low-cristobalite SiO2(101) carrying 4.9 single silanol (≡Si–OH) sites per nm², etch step (*O)3Si(CH3) + HF(g) + H2O(g) → (*O)2SiF(CH3) + *OH + H2O(g) (HF breaking the Si-O back bond, with H2O as the proton's relay), 1.63 nm² supercell
functional: r²SCAN+rVV10
remark: this method missed its lab check on barriers; a better way to the gas may need less
overall barrier height (greatest energy of any state above any preceding one, desorption steps included): 1.95 eV